First-principles data

Calculations on Hf3ZrRh2 [P4mm] with DFT (r2SCAN) yield a volume of 18.8 Å³/atom.

Calculations on RhPSe [P213] (under an applied pressure of 10 GPa) with DFT (r2SCAN) (remark: without LO-TO splitting) yield a highest zone-center phonon of 423 cm-1.